Simulation summary

[r²SCAN] orthorhombic HfO2 (hafnium oxide) [Pca21, No. 29], Lu(Hf) defect, most stable geometry for each charge state (remark: not checked against measurements): minimum principal component of the elastic dipole tensor, charge state -1, Fermi level at the valence band maximum (positive for expansion) = 4.7 eV, second-largest principal value of the elastic dipole tensor P_ij at q = -1 with the Fermi level at the valence band edge (positive sign for expansion) = 7.5 eV, highest elastic dipole principal value for the defect with charge -1, Fermi level at the top of the valence band (expansion positive) = 9.9 eV
[DD-r²SCAN] 4H-silicon carbide, Ru(i) defect, most stable geometry for each charge state (remark: not checked against measurements): minimum principal component of the elastic dipole tensor, charge state +1, Fermi level at the valence band maximum (positive for expansion) = 11.4 eV, second-largest principal value of the elastic dipole tensor P_ij at q = +1 with the Fermi level at the valence band edge (positive sign for expansion) = 20.0 eV, highest elastic dipole principal value for the defect with charge +1, Fermi level at the top of the valence band (expansion positive) = 27.1 eV